Ba2Se3Zn (space group #62); r2SCAN+rVV10; Ba 5p orbital occupancy per atom 6.0; band center ε_5p − E_VBM of occupied Ba states -12.22 eV; Zn 3d orbital occupancy per atom 10; band center ε_3d − E_VBM of occupied Zn states -6.31 eV; Se 4p orbital occupancy per atom 5.4; band center ε_4p − E_VBM of occupied Se states -1.47 eV
AsNiSnSr (space group #63); DFT (r2SCAN); bandwidth of hyperbolic dispersion 0.00 eV; interband ε_2 averaged over 800–2500 nm 28
Ga4LaSc3 (space group #51); DFT (r2SCAN); N(E_F) 0.58 per eV per atom
NpSi3 (space group #221); DFT (r2SCAN); interband part of Im ε(ω) at a photon energy of 0.5 eV 43; interband part of Im ε(ω) at a photon energy of 0.75 eV 50; interband part of Im ε(ω) at a photon energy of 1 eV 46; interband part of Im ε(ω) at a photon energy of 1.25 eV 58; interband part of Im ε(ω) at a photon energy of 1.5 eV 67; interband part of Im ε(ω) at a photon energy of 2 eV 45
Ba2Cu (space group #62); r2SCAN+rVV10; smallest copper–copper separation d_min 2.48 Å; minimum barium–copper bond distance d_min 3.19 Å
AgBaScSe3 (space group #11); r2SCAN+rVV10 shifted to the HSE06 gap; refractive index n at 31° from [100] (λ = 589 nm) 2.88; n_b(589 nm) 2.96; refractive index (589 nm, 49° from c) 3.05
Cr2PSe6 (space group P-31m); r2SCAN+rVV10; relative change in magnetic moment per unit volumetric strain, (dM/M)/(dV/V) 0.39; B 36.4 GPa
CoCrFeO4 (space group #76); r2SCAN+U; formation energy per atom -1.85 eV/atom
CmHI2 (space group #160); r2SCAN+rVV10; atomic volume 27.5 Å³/atom
K4Te8UY3 (space group #166); r2SCAN+rVV10; formation energy per atom -1.56 eV/atom
CuGaTi (space group #187); DFT (r2SCAN); N(E_F) 0.62 per eV per atom
AlCa3P3 (space group #64); DFT (r2SCAN); average volume of calcium atoms by Bader partitioning 14.5 Å^3; average volume of aluminum atoms by Bader partitioning 5.9 Å^3; average volume of phosphorus atoms by Bader partitioning 38.1 Å^3
Te2Y3Zn (space group #71); r2SCAN+rVV10; unscreened Drude plasma frequency ħω_p 2.90 eV; smallest principal value of unscreened ħω_p 2.53 eV; lowest plasmon energy ħω_pl 14.62 eV; solar absorptivity of the opaque material 56 %; luminous transmittance of a 10 nm thick film 46 %; bandwidth of hyperbolic dispersion 0.00 eV
Te3Tl5 (space group #140); r2SCAN+rVV10; formation energy per atom -0.34 eV/atom; vs observed: formation enthalpy -216.7 kJ/mol (298 K)
TlInS2 (space group C2/c); DFT (r2SCAN); E_g (r2SCAN, no SOC) 1.81 eV; vs observed: band gap 2.2 eV (indirect)
AgINi2O6 (space group #146); r2SCAN+U shifted to the HSE06 gap; index of refraction at 589 nm for light polarized perpendicular to the c-axis 2.28; refractive index n_c at 589 nm 2.29